First-principles data

Q: What does DFT (LDA) give for Ta3NbC4 (space group Pmm2)?
A: The DOS within ~0.2 eV of E<sub>F</sub> is 0.786 states/eV per atom.

Q: What does DFT (LDA) give for Fe<sub>2</sub>SSe (space group P-6m2, hexagonal) (pressurized to 4 GPa)?
A: The average volume per atom is 12.1 Å³/atom.

Measurements on unstrained Si (Fd-3m) find a hole mass of 0.49 m_e (300 K).
Q: What does rSCAN give for hexagonal diamond Si (+1.6% [0001] uniaxial strain)?
A: The hole effective mass m<sub>h</sub>* harmonically averaged over directions is 0.260 mₑ, the E(ε) − E(0) is 3.387 meV per atom and the σ (uniaxial, tension positive) is 3.365 GPa.

Task: estimate the DFT-PBEsol result for Pb2CoZnS4 (space group P4/mmm) (at 1 GPa).
Answer: length of lattice vector a 4.409 angstrom, cell length c 9.702 angstrom, density 5.872 g cm⁻³, mean nearest-neighbour (NN) spacing 2.354 angstrom, minimum distance from Zn to its nearest neighbors 2.122 angstrom and longest Zn bond length in the first coordination shell 2.122 angstrom